Calculated properties

With phonons alone in PBEsol, at 300 K, we obtain for tetragonal LaCoSi$_3$ [#107] an electron mean free path λ (300 K) of 7.2 nm.
With phonons alone in PBEsol, at 300 K, we obtain for hexagonal NiGa [#191] an electron mean free path λ (300 K) of 16.6 nm.